gaseous Cu(OH)(iPr-amd), name: (N,N'-diisopropylacetamidinato)(hydroxo)copper | G0W0@ωB97X-D3(BJ)//ωB97X-D3(BJ) (remark: not checked against measurements) | binding energy of occupied level 49 (counted from the highest, with levels of like energy grouped) 22.4 eV | binding energy of occupied level 50 (counted from the highest, with levels of like energy grouped) 23.6 eV | binding energy of occupied level 51 (counted from the highest, with levels of like energy grouped) 23.7 eV | binding energy of occupied level 52 (counted from the highest, with levels of like energy grouped) 25.1 eV | binding energy of occupied level 53 (counted from the highest, with levels of like energy grouped) 26.9 eV | binding energy of occupied level 54 (counted from the highest, with levels of like energy grouped) 28.7 eV